{"formula": "InAlO3", "sg": "P63/mmc", "case": "-0.75% biaxial strain in the (0001) plane", "xc": "LAK", "computed Eg^dir [eV]": 3.558}
{"formula": "AlRh4Zr2Sb", "sg": "R-3m", "xc": "DFT (PBEsol)", "D(E) averaged from about 0.2 eV below to about 0.2 eV above EF [states/eV per atom]": 0.419}
{"formula": "SnGeS2", "sg": "Pmn21", "xc": "GLLB-SC", "computed energy band gap [eV]": 1.48}
{"formula": "NbRuSr2O6", "sg": "P4/mmm", "xc": "PBE+rVV10L", "remark": "doubtful: it includes the strain energy of another functional's geometry", "formation enthalpy [eV per atom]": -2.42}
{"formula": "Mo3WS3Te5", "sg": "Pm", "case": "at a pressure of 1 GPa", "xc": "vdW-DF", "hole effective mass (harmonic mean over directions) [mₑ]": 1.814}
{"formula": "GaAlYLaO6", "sg": "R3", "case": "(0001)-plane biaxial strain: -3%", "xc": "DFT (r2SCAN)", "conduction-band effective mass [mₑ]": 2.70}
{"formula": "half-Heusler TiNiSb", "case": "in the NiMnSb lattice", "xc": "DFT-LDA", "computed energy band gap [eV]": 0.00}
{"formula": "CuPt-ordered In2PAs", "sg": "R3m", "xc": "GFN1-xTB (tight binding)", "compression modulus [GPa]": 60}
{"formula": "TaZrBa2O6", "sg": "P4/mmm", "case": "under uniaxial strain of -1% in the [100] direction", "xc": "DFT (PBE)", "computed energy band gap [eV]": 0.00}
{"formula": "CuInBi", "sg": "I4mm", "xc": "r2SCAN+rVV10", "remark": "doubtful: it includes the strain energy of another functional's geometry", "formation enthalpy [eV per atom]": 0.20}
{"formula": "ScBN2", "sg": "Pmmn", "case": "on the lattice of AlBN2", "xc": "rev-vdW-DF2", "hole effective mass (harmonic mean over directions) [mₑ]": 0.740}
{"formula": "MoW2TaS8", "sg": "Pmm2", "xc": "DFT (PBE)", "remark": "doubtful: it includes the strain energy of another functional's geometry", "formation enthalpy [eV per atom]": -0.92}
{"formula": "Al2NP", "sg": "P3m1", "case": "+1% biaxial strain in the (0001) plane", "xc": "hybrid DFT (HSE06)", "computed energy band gap [eV]": 0.33}
{"formula": "Sn2NiPd", "sg": "Pmc21", "case": "+3% uniaxial deformation along [010], cell otherwise fixed", "xc": "DFT (PBEsol)", "⟨dNN⟩ [angstrom]": 2.588, "shortest center-to-vertex distance in the Sn coordination polyhedron [angstrom]": 2.557, "longest Sn–neighbour distance in the first coordination sphere [angstrom]": 2.915}
{"formula": "Zn2AsI", "sg": "P-6m2", "case": "at a pressure of 0.5 GPa", "xc": "rVV10", "total DOS at the Fermi energy [states/eV per atom]": 0.225, "mean Fermi speed [10⁵ m/s]": 5.334}
{"formula": "Mg3Y2As4", "sg": "P-43m", "case": "+0.75% biaxial strain in the (001) plane", "xc": "DFT (PBE)", "lowest ω_opt(Γ) (< 0 if imaginary) [cm-1]": 71.74, "mean clamped-ion dielectric constant": 8.171, "n∞ (orientational average)": 2.858}
{"formula": "Fe4PtNi3", "sg": "Cmmm", "xc": "DFT (PBE)", "unit-cell parameter a [angstrom]": 5.133, "lattice parameter b [angstrom]": 7.308, "c [angstrom]": 5.140, "mass per unit volume [g/cm^3]": 10.24, "⟨dNN⟩ [angstrom]": 2.522, "shortest center-to-vertex distance in the Pt coordination polyhedron [angstrom]": 2.566}
{"formula": "ZrHfO4", "sg": "Pc", "xc": "DFT (PBEsol)", "unit-cell parameter a [angstrom]": 5.047, "lattice parameter b [angstrom]": 5.026, "c [angstrom]": 5.231, "mass per unit volume [g/cm^3]": 8.351, "⟨dNN⟩ [angstrom]": 2.060, "lattice parameter β (conventional cell) [degrees]": 90.19}
{"formula": "TiSn2Pb3O9", "sg": "Pm", "xc": "TPSS", "volume per atom [Å3/atom]": 13.5}
{"formula": "MoSeTe", "sg": "P63mc", "xc": "GW (G0W0@PBE)", "computed Eg^dir [eV]": 1.597}
{"formula": "MgBr2", "case": "two-dimensional (2D) nanosheet", "xc": "DFT-LDA", "remark": "without LO-TO splitting", "ω_max(Γ) [cm-1]": 356}
{"formula": "ReCrO6", "sg": "P4/mmm", "xc": "DFT (PBE)", "volume per atom [Å3/atom]": 12.7}
{"formula": "MoWSe3Te", "sg": "P3m1", "xc": "PBE+D3(BJ)", "volume per atom [Å3/atom]": 20.8}
{"formula": "AuCuAg", "sg": "I4mm", "case": "at a pressure of 16 GPa", "xc": "DFT (r2SCAN)", "mass per unit volume [g/cm^3]": 14.45, "⟨dNN⟩ [angstrom]": 2.611, "mean distance between the gold site and the 14 closest atoms [angstrom]": 2.870}